DFT results

We ran GFN1-xTB (tight binding) on wurtzite SiC (starting prototype: wurtzite) and found that its energy relative to the P63mc (form 1) phase is 30.19 meV atom⁻¹.